* C12H18O2 (space group P-1): r²SCAN+rVV10 mean Bader charge (C) 0.17 e, mean Bader charge (H) 0.02 e, mean Bader charge (O) -1.21 e
* CsRu(PO4)2 (space group P-3): r²SCAN mean Bader charge (Cs) 0.93 e, mean Bader charge (Ru) 2.29 e, mean Bader charge (P) 3.87 e, mean Bader charge (O) -1.37 e
* BaThV2O8 (space group P-3m1): r²SCAN mean Bader charge (Ba) 1.69 e, mean Bader charge (Th) 2.86 e, mean Bader charge (V) 2.26 e, mean Bader charge (O) -1.13 e
* SnNiZnF6 (space group P312): r²SCAN+U mean Bader charge (Zn) 1.51 e, mean Bader charge (Ni) 1.49 e, mean Bader charge (Sn) 1.72 e, mean Bader charge (F) -0.78 e
* AlCo2 (space group Cmcm): r²SCAN mean Bader charge (Co) -0.96 e, mean Bader charge (Al) 1.91 e
* Ga4Pt5La2 (space group Fmmm): r²SCAN mean Bader charge (La) 1.68 e, mean Bader charge (Pt) -1.04 e, mean Bader charge (Ga) 0.46 e
* Rh3SrB2 (space group P6/mmm): r²SCAN mean Bader charge (Sr) 1.32 e, mean Bader charge (Rh) -0.38 e, mean Bader charge (B) -0.09 e
* calcium manganite (space group Cmcm): r²SCAN+U mean Bader charge (Ca) 1.57 e, mean Bader charge (Mn) 1.99 e, mean Bader charge (O) -1.19 e
* PtTaS5 (space group Cmcm): r²SCAN+rVV10 mean Bader charge (Pt) 0.49 e, mean Bader charge (Ta) 2.13 e, mean Bader charge (S) -0.52 e
* PuPdOTe2 (space group P4/nmm): r²SCAN mean Bader charge (Pd) -0.11 e, mean Bader charge (Pu) 2.02 e, mean Bader charge (O) -1.29 e, mean Bader charge (Te) -0.31 e
* ScCu5In7 (space group Imm2): r²SCAN mean Bader charge (Sc) 1.43 e, mean Bader charge (Cu) -0.24 e, mean Bader charge (In) -0.03 e
* Au6SrBa8 (space group R-3): r²SCAN+rVV10 mean Bader charge (Ba) 0.93 e, mean Bader charge (Sr) 1.38 e, mean Bader charge (Au) -1.46 e
* Au2CdO4 (space group I4_1/a): r²SCAN mean Bader charge (Cd) 1.39 e, mean Bader charge (Au) 1.14 e, mean Bader charge (O) -0.92 e
* Mn2NiS4 (space group Fd-3m): r²SCAN mean Bader charge (Ni) 0.65 e, mean Bader charge (Mn) 1.32 e, mean Bader charge (S) -0.82 e
* Pt3MnGe (space group P-1): r²SCAN mean Bader charge (Mn) 1.06 e, mean Bader charge (Pt) -0.58 e, mean Bader charge (Ge) 0.68 e
* ZrSc3Na3Se8 (space group R-3m): r²SCAN mean Bader charge (Na) 0.86 e, mean Bader charge (Sc) 1.82 e, mean Bader charge (Zr) 2.09 e, mean Bader charge (Se) -1.27 e
* Zr2TiSi2 (space group P4/mbm): r²SCAN mean Bader charge (Zr) 1.26 e, mean Bader charge (Ti) 0.93 e, mean Bader charge (Si) -1.72 e
* Ag4ScY3 (space group P4/mmm): r²SCAN mean Bader charge (Y) 1.59 e, mean Bader charge (Sc) 1.53 e, mean Bader charge (Ag) -1.57 e
* Co3Sc2 (space group Immm): r²SCAN mean Bader charge (Sc) 1.49 e, mean Bader charge (Co) -1.00 e
* CsSF5 (space group P21/m): r²SCAN mean Bader charge (Cs) 0.96 e, mean Bader charge (S) 2.39 e, mean Bader charge (F) -0.67 e
* Ni9CrV2 (space group P4/mmm): r²SCAN mean Bader charge (V) 1.16 e, mean Bader charge (Cr) 0.81 e, mean Bader charge (Ni) -0.35 e
* Sn5Ca (space group Cmmm): r²SCAN mean Bader charge (Ca) 1.35 e, mean Bader charge (Sn) -0.27 e
* Au2Ag3Mg3 (space group Pmmm): r²SCAN mean Bader charge (Mg) 1.60 e, mean Bader charge (Ag) -0.62 e, mean Bader charge (Au) -1.46 e
* RuAg2TlCl6 (space group R-3): r²SCAN+rVV10 mean Bader charge (Tl) 0.76 e, mean Bader charge (Ag) 0.60 e, mean Bader charge (Ru) 1.22 e, mean Bader charge (Cl) -0.53 e
* CsLi2TeCl (space group I4mm): r²SCAN+rVV10 mean Bader charge (Cs) 0.79 e, mean Bader charge (Li) 0.88 e, mean Bader charge (Te) -1.61 e, mean Bader charge (Cl) -0.95 e
* Pd8As2Te (space group C2/m): r²SCAN mean Bader charge (Pd) -0.08 e, mean Bader charge (As) 0.17 e, mean Bader charge (Te) 0.27 e
* Bi6SrBa3Se13 (space group P2_1/m): r²SCAN+rVV10 mean Bader charge (Ba) 1.46 e, mean Bader charge (Sr) 1.50 e, mean Bader charge (Bi) 1.13 e, mean Bader charge (Se) -0.98 e
* AuCu3Hf2 (space group P4mm): r²SCAN mean Bader charge (Hf) 1.52 e, mean Bader charge (Cu) -0.61 e, mean Bader charge (Au) -1.21 e
* Ag2Pt(NH3)4(C2O4)2 (space group P2_1/c): r²SCAN+rVV10 mean Bader charge (Ag) 0.54 e, mean Bader charge (Pt) 0.93 e, mean Bader charge (C) 1.71 e, mean Bader charge (O) -1.19 e, mean Bader charge (N) -1.15 e, mean Bader charge (H) 0.44 e
* Y2Pd3Cu2 (space group C2/m): r²SCAN mean Bader charge (Y) 1.75 e, mean Bader charge (Pd) -0.93 e, mean Bader charge (Cu) -0.36 e
* InPd3Ti (space group C2/m): r²SCAN mean Bader charge (Ti) 1.48 e, mean Bader charge (Pd) -0.67 e, mean Bader charge (In) 0.53 e
* Al2CrTa3C2 (space group P3m1): r²SCAN mean Bader charge (Ta) 1.01 e, mean Bader charge (Cr) 0.88 e, mean Bader charge (Al) -0.09 e, mean Bader charge (C) -1.87 e